DFT results

At the r²SCAN+rVV10 level, AlZnSbTe (space group Pmn2₁, no. 31) shows a density of 4.95 g/cc, an E_hull (compound itself excluded from the hull) of 9 meV/atom and a cohesive energy of 3.06 eV/atom.
According to hybrid DFT (HSE06), Cu2SiS3 (space group Cmc21) has a calculated bandgap energy of 2.50 eV. Experimentally, Cu2SiS3 (phase not stated) has a band gap of 2.56 eV.
At the hybrid DFT (HSE06) level, orthorhombic W₃Y₂O₁₂ (space group Pbcn, no. 60) shows a calculated bandgap energy of 6.22 eV.
According to DFT (r2SCAN), Al₃Zr₂C₄ (space group P6₃/mmc, no. 194) (non-spin-polarized) has a cell volume per atom of 12.0 Å³/atom.